Simulation summary

Formula	Functional	Remark	log10 of the high-pressure-limit unimolecular rate constant k∞ in s⁻¹ at 200 °C	log10 of the high-pressure-limit unimolecular rate constant k∞ in s⁻¹ at 300 °C	log10 of the high-pressure-limit unimolecular rate constant k∞ in s⁻¹ at 400 °C
gas-phase reaction Ti(OEt)4 → TiH(OEt)3 + MeCHO	transition-state theory on r2SCAN-D4//PBE0-D3(BJ)	not checked against measurements; the saddle lies below the separated products	-9.9	-5.8	-2.9